{"compound": "cubic LiPtAl₂", "space_group": "No. 225", "system": "neutral Al-on-Li antisite (Al_Li), 32-atom supercell", "method": "revTPSS", "density of states within about 0.4 eV of the Fermi level [states/eV per atom]": 0.207}
{"compound": "rhombohedral PtNiCuAl₃", "space_group": "No. 160", "system": "Ge substitutional on Ni (Ge_Ni), 1 in every 4 substituted", "method": "r2SCAN+rVV10", "density of states within about 0.4 eV of the Fermi level [states/eV per atom]": 0.411}